First-principles data

According to PBE0-D3(BJ)/SMD//B3LYP-D4, Al-N bond oxidation in an aqueous medium with Br₂ as the oxidizing agent (AlN represented by an Al(OH)₂(H₂O)-NH₂ cluster) (explicit solvation by 3 extra waters, 1 molar etchant, oxidation in more than one elementary step) (remark: this method missed its lab check; the change with temperature is unreliable; the metal has fewer neighbors than in many solids, so may react far more easily than its film; the metal may hold too few waters; ωB97M-V's barriers on metals are below measured ones) has a common logarithm of the transition-state theory (TST) rate per bond per second in 1 molar etchant at 80 °C of -2.5.
At the DLPNO-CCSD(T)/CBS//B3LYP-D4 plus ωB97M-V/SMD solvation level, the aqueous oxidation of the Si-Si bond of SiH3-SiH3 (a cluster model of silicon) by H2O2 with H3O⁺ (3 further explicit waters, etchant at 1 mol/L, its parts already together, one-step oxidation) (remark: this method missed its lab check; the change with temperature is unreliable; another saddle is lower in this method) shows a log10 of the per-bond transition state theory rate in s⁻¹ at 80 °C with 1 M preformed etchant complex of -8.6.
According to PBE0-D3(BJ)/SMD//B3LYP-D4, the Al-N bond cleavage of AlF₂(H₂O)-NHAl(OH)₂(H₂O) by aqueous H₂O₂ on a path conserving the O-O bond of H₂O₂, with AlF₂(H₂O)-NHAl(OH)₂(H₂O) a cluster model of AlN (with 3 extra explicit water molecules and 1 M etchant, route where the new group first attaches to the metal) (remark: this method missed its lab check; the change with temperature is unreliable; the metal has fewer neighbors than in many solids, so may react far more easily than its film; the metal may hold too few waters; ωB97M-V's barriers on metals are below measured ones; forms with a further bridge, which can be much lower, were left out) has a common logarithm of the transition-state theory (TST) rate per bond per second in 1 molar etchant at 80 °C of 4.1.
According to ωB97M-V/C-PCM//B3LYP-D4, H₃O⁺-assisted hydrolysis of WO₂(OH)–OWO₂OH (a cluster mimicking WO₃) at the W–O bond in water (1 M etchant, +3 explicit H2O, hydrolytic cleavage) (remark: this method missed its lab check; the change with temperature is unreliable; the metal has fewer neighbors than in many solids, so may react far more easily than its film; the metal may hold too few waters; ωB97M-V's barriers on metals are below measured ones; forms with a further bridge, which can be much lower, were left out) has a common logarithm of the transition-state theory (TST) rate per bond per second in 1 molar etchant at 80 °C of 3.9 and a common logarithm of the transition-state theory (TST) rate per bond per second in 1 molar etchant at 160 °C of 5.5.
According to ωB97M-V/C-PCM//B3LYP-D4, OH⁻ attack on an AlCl₂(H₂O)-SbH₂ cluster representing AlSb with Al–Sb bond rupture in aqueous medium (1 M etchant, +3 explicit H2O, hydrolytic cleavage) (remark: this method missed its lab check; the change with temperature is unreliable; the metal has fewer neighbors than in many solids, so may react far more easily than its film; the metal may hold too few waters; ωB97M-V's barriers on metals are below measured ones) has a common logarithm of the transition-state theory (TST) rate per bond per second in 1 molar etchant at 80 °C of 11.5.
According to PBE0-D3(BJ)/SMD//B3LYP-D4, HF-induced splitting of In(OH)F(H₂O)-NHIn(OH)₂(H₂O) (InN model cluster) at its In–N bond with H₃O⁺ as co-reactant under aqueous conditions (pathway with the new ligand coordinating to the metal first, 3 additional explicit waters, preformed etchant complex at 1 mol/L) (remark: this method missed its lab check; the change with temperature is unreliable; the metal has fewer neighbors than in many solids, so may react far more easily than its film; the metal may hold too few waters; ωB97M-V's barriers on metals are below measured ones; forms with a further bridge, which can be much lower, were left out) has a log10 of the per-bond transition state theory rate in s⁻¹ at 80 °C with 1 M preformed etchant complex of 0.2.
At the r2SCAN-D4/SMD//B3LYP-D4 level, the aqueous cleavage of the Si-O bond of Si(OH)3-OAl(OH)2(H2O) (a cluster model of a silicate of Al) by water (3 further explicit waters, in pure water, associative path) (remark: this method missed its lab check; the change with temperature is unreliable; the metal has fewer neighbors than in many solids, so may react far more easily than its film; the metal may hold too few waters; forms with a further bridge, which can be much lower, were left out) shows a log10 of the pseudo-first-order Eyring rate constant per bond in s⁻¹ at 80 °C in pure water of 1.9 and a log10 of the pseudo-first-order Eyring rate constant per bond in s⁻¹ at 160 °C in pure water of 4.0.
According to r2SCAN-D4/SMD//B3LYP-D4, the aqueous cleavage of the Si-N bond of Si(NH2)2(OH)-N(SiH3)2 (a cluster model of silicon nitride) by HO2⁻ (keeping its O-O bond) (3 further explicit waters, etchant at 1 mol/L, associative path) (remark: this method missed its lab check; the change with temperature is unreliable; ωB97M-V's Si-N barriers are far below those from measured etch rates) has a common logarithm of the transition-state theory (TST) rate per bond per second in 1 molar etchant at 80 °C of 4.6.
According to DLPNO-CCSD(T)/CBS//B3LYP-D4 plus ωB97M-V/SMD solvation, the aqueous reaction of H₂O₂ with GeH₂(GeH₃)-GeH₃ (a model cluster for germanium) that oxidizes the Ge–Ge bond (oxidation by a one-step mechanism, 1 mol dm⁻³ etchant, 3 explicit water molecules added) (remark: this method missed its lab check; the change with temperature is unreliable; another saddle is lower in this method; ωB97M-V's barriers for Ge and SiGe are far above those from measured etch rates) has a common logarithm of the transition-state theory (TST) rate per bond per second in 1 molar etchant at 80 °C of -16.4.
At the r2SCAN-D4/SMD//B3LYP-D4 level, aqueous-phase rupture of the Si–O linkage by H2O, facilitated by H₃PO₄, in gallium silicate modeled as the cluster SiF₃-OGa(OH)₂(H₂O) (3 extra explicit H2O, [etchant] = 1 M, associative pathway) (remark: this method missed its lab check; the change with temperature is unreliable; the vibrations don't confirm a saddle; the metal has fewer neighbors than in many solids, so may react far more easily than its film; the metal may hold too few waters; forms with a further bridge, which can be much lower, were left out) shows a common logarithm of the transition-state theory (TST) rate per bond per second in 1 molar etchant at 80 °C of 7.5 and a common logarithm of the transition-state theory (TST) rate per bond per second in 1 molar etchant at 160 °C of 8.6.
According to LC-ωPBE-D3(BJ)/SMD//B3LYP-D4, the wet-etch step in which aqueous Cl⁻ breaks the Ti-O bond of the TiO₂ cluster model Ti(OH)₃-OTi(OH)₃ (with 3 extra explicit water molecules and 1 M etchant, route where the new group first attaches to the metal) (remark: this method missed its lab check; the change with temperature is unreliable; the metal has fewer neighbors than in many solids, so may react far more easily than its film; the metal may hold too few waters; ωB97M-V's barriers on metals are below measured ones; forms with a further bridge, which can be much lower, were left out) has a common logarithm of the transition-state theory (TST) rate per bond per second in 1 molar etchant at 80 °C of 4.2.
At the LC-ωPBE-D3(BJ)/SMD//B3LYP-D4 level, GeH₃-OH + OH⁻ in water (Ge-O bond cleavage) (3 extra explicit H2O, [etchant] = 1 M, associative pathway) (remark: this method missed its lab check; the change with temperature is unreliable) shows a common logarithm of the transition-state theory (TST) rate per bond per second in 1 molar etchant at 80 °C of 5.1.